Calculated properties

According to PBEsol+D3, Ag2GaBO4 [I-4] (+1.5% biaxial strain in the (001) plane) (remark: without LO-TO splitting) has a top optical phonon of 876 cm⁻¹.
At the DFT-HSE06 level, NaBeSb [P4/nmm] (remark: without LO-TO splitting) shows a top optical phonon of 480 cm⁻¹.
According to DFT-PBEsol, NaAlS$_{2}$ [I$\bar{4}$m2] (remark: without LO-TO splitting) has a top optical phonon of 507 cm⁻¹.
According to DFT-r2SCAN, YLuV2O8 [I-4m2] (remark: without LO-TO splitting) has a top optical phonon of 921 cm⁻¹.
According to DFT-PBEsol, AgCuAl$_{4}$ [P4/mcc] (remark: without LO-TO splitting) has a top optical phonon of 310 cm⁻¹.
According to DFT-r2SCAN, Hg$_{5}$Se$_{2}$Te$_{3}$ [R3m] (-0.75% uniaxial strain along [1-100]) (remark: without LO-TO splitting) has a top optical phonon of 167 cm⁻¹.
According to DFT-HSE06, Ag$_{3}$SbO$_{4}$ [P$\bar{4}$3n] (-1% uniaxial strain along [110]) (remark: without LO-TO splitting) has a top optical phonon of 715 cm⁻¹.
At the DFT-PBEsol level, Hg$_{3}$Se$_{2}$Te [Imm2] (remark: without LO-TO splitting) shows a top optical phonon of 172 cm⁻¹.
At the DFT-PBEsol level, Hf2PbGeO8 [Cmmm] (remark: without LO-TO splitting) shows a top optical phonon of 756 cm⁻¹.
According to PET-OMat-S (machine-learned potential), Sr$_{4}$AsI$_{5}$ [C2/m] (remark: without LO-TO splitting) has a top optical phonon of 151 cm⁻¹.
At the DFT-PBEsol level, PbAgO$_{2}$ [P4/mmm] (remark: without LO-TO splitting) shows a top optical phonon of 533 cm⁻¹.
According to WC, Ag$_{2}$AuSn$_{2}$ [P3m1] (at 3 GPa) (remark: doubtful: the cells may differ in a second way, such as a distortion that only some of them made, so their differences needn't come from the stated change; without LO-TO splitting) has a top optical phonon of 180 cm⁻¹.